First-principles data

r²SCAN run on AgBi2S3F(010) surface in P2_1/m, monoclinic, thickness t = 5.9 Å finished: surface energy σ = 0.38 J/m^2
LDA run on BaAg2GaGe in P4/nmm, (100) surface, 9.1 Å film finished: surface energy σ = 1.06 J/m^2
PBEsol run on ordered Na0.5Li0.5NbSe2(10-10) surface in P-3m1, trigonal, thickness t = 12.1 Å finished: surface energy σ = 1.20 J/m^2
r²SCAN run on ordered Hf0.5Zr0.5Zn2(100) surface in Immm, orthorhombic, thickness t = 4.3 Å finished: surface energy σ = 1.65 J/m^2
r2SCAN+SOC run on ordered W0.5Mo0.5SiC2(11-20) surface in P3m1, trigonal, thickness t = 7.7 Å (remark: doubtful: it includes the strain energy of another functional's geometry) finished: surface energy σ = 2.12 J/m^2
HSE06 run on FeCoPtNi in I-4m2, (100) surface, 5.5 Å film (remark: doubtful: it includes the strain energy of another functional's geometry) finished: surface energy σ = 1.82 J/m^2
WC run on Pd5Ag7 in C2/m, (100) surface, 6.4 Å film (remark: doubtful: it includes the strain energy of another functional's geometry) finished: surface energy σ = 1.47 J/m^2
HSE06 run on BeZnS2(110) surface in I-42d, tetragonal, thickness t = 7.2 Å finished: surface energy σ = 0.54 J/m^2
r2SCAN+D3(BJ)-ATM run on Pd2P(111) surface in Fm-3m, cubic, thickness t = 9.8 Å finished: surface energy σ = 1.03 J/m^2
TM run on Sc2PdSi2(100) surface in P4/mbm, tetragonal, thickness t = 12.6 Å (remark: doubtful: it includes the strain energy of another functional's geometry) finished: surface energy σ = 1.95 J/m^2
PBEsol run on B11 TiAg(101) surface, thickness t = 10.8 Å finished: surface energy σ = 1.91 J/m^2
optB88-vdW run on Zr2Rh2In(100) surface in P4/mbm, tetragonal, thickness t = 3.7 Å (remark: doubtful: it includes the strain energy of another functional's geometry) finished: surface energy σ = 1.96 J/m^2
r2SCAN+rVV10 run on Ba4Au3(10-11) surface in R-3m, rhombohedral, thickness t = 9.4 Å finished: surface energy σ = 0.59 J/m^2
optPBE-vdW run on NiAgCu2In2(11-20) surface in P3m1, trigonal, thickness t = 6.6 Å (remark: doubtful: it includes the strain energy of another functional's geometry) finished: surface energy σ = 0.87 J/m^2
HSE12 run on Sc2HfB6 in P6/mmm, (10-10) surface, 14.1 Å film (remark: doubtful: it includes the strain energy of another functional's geometry) finished: surface energy σ = 3.38 J/m^2
r2SCAN+SOC run on ordered Ba1.5Ca0.5Mg(110) surface in P4/mmm, tetragonal, thickness t = 9.0 Å finished: surface energy σ = 0.42 J/m^2
SevenNet-0 (machine-learned potential) run on MnIrCoAl(110) surface in F-43m, cubic, thickness t = 8.3 Å finished: surface energy σ = 1.96 J/m^2
r2SCAN+rVV10 run on Sc2Ga3AlN6(010) surface in Cmmm, orthorhombic, thickness t = 19.2 Å (remark: doubtful: it includes the strain energy of another functional's geometry) finished: surface energy σ = 1.17 J/m^2
LDA run on ordered AgTe0.5SSe0.5(010) surface in Cmc2_1, orthorhombic, thickness t = 4.2 Å (remark: doubtful: it includes the strain energy of another functional's geometry) finished: surface energy σ = 0.17 J/m^2
MACE-MPA-0 (machine-learned potential) run on YNi2Cu4(101) surface in I4/mmm, tetragonal, thickness t = 11.3 Å finished: surface energy σ = 1.51 J/m^2
PBEsol run on Sc6IrAg5 in Cmmm, (010) surface, 14.3 Å film finished: surface energy σ = 1.26 J/m^2
PBEsol run on AuCu2(001) surface in I4_1/amd, tetragonal, thickness t = 17.2 Å finished: surface energy σ = 1.37 J/m^2
r²SCAN run on TiNb3C2N2 in I4/mmm, (100) surface, 8.8 Å film finished: surface energy σ = 1.52 J/m^2
PBEsol run on FeGaAl(110) surface in I4mm, tetragonal, thickness t = 10.7 Å (remark: doubtful) finished: surface energy σ = 1.65 J/m^2